RuNiAl₂ [#123], (1 1 0) surface, 6.3 Å film by vdW-DF-cx => calculated band gap 0.00 eV
barium monosilicide [#63], (1 0 0) surface, 10.1 Å film by GGA-PBE => work function 2.76 eV
wurtzite boron phosphide, (112̄0) surface, 6.3 Å film by PET-OMat-S (machine-learned potential) => surface energy 1.67 J/m²
ordered Mg₀.₅Zn₀.₅Cl₂ [#7] by LAK (remark: doubtful) => hole mass (harmonic mean over directions) 1.666 m_e
MoSi2-type Ti₂Zn, neutral missing Ti atom, 27-atom cell by DFT-LDA => density of states within about 0.4 eV of the Fermi level 0.990 states/eV per atom
WReS₃Te [#11] by r²SCAN => density of states within about 0.4 eV of the Fermi level 0.358 states/eV per atom
MgZn₂O₃ [#44], Mn on the Zn site, 25% Mn by GGA-PBEsol => calculated gap between filled and empty levels 0.000 eV
ordered CdTe₀.₅S₀.₅ [#115], neutral native Te interstitial, 32-atom cell, from the pure elements by DFT-LDA (remark: doubtful: it includes the strain energy of another functional's geometry) => defect formation energy 0.59 eV
ordered W₀.₇₅Mo₀.₂₅ [#65], neutral C interstitial defect, 36-atom cell, W-rich by r²SCAN => defect formation energy 1.73 eV
TiZrPTe₂ [#12], ultrathin sheet, 2 layers by PBE+D3(BJ) => density of states within about 0.2 eV of the Fermi level 0.466 states/eV per atom
Al₈N₅P₃ [#156], Pb on the Al site (site 5 of 8), 4.17% Pb by WC => density of states within about 0.4 eV of the Fermi level 0.058 states/eV per atom
ferroelectric LiTaO3 [R3c], (11-20) surface, 7.7 Å film by PW91 (remark: doubtful: it includes the strain energy of another functional's geometry) => surface energy 1.38 J/m²